First-principles data

When tetragonal CuAsO₄ (I-4) is calculated with DFT-PBEsol (remark: without LO-TO splitting), the top zone-centre optical mode is 768 cm⁻¹.

We ran DFT-r2SCAN on tetragonal GaInAg₂Te₄ (I-4) (remark: without LO-TO splitting) and found that its top zone-centre optical mode is 194 cm⁻¹.